Computed values

[r2SCAN+rVV10 on rev-vdW-DF2 geometries] bare Ir(111), ordered monolayer of the carboxylic acid C13H26O2 (R-COOH → RCOO* + ½ H2, R = dodecyl), 3.93 molecules per nm², 1 per cell (remark: not checked against measurements): work function of the bare surface = 5.63 eV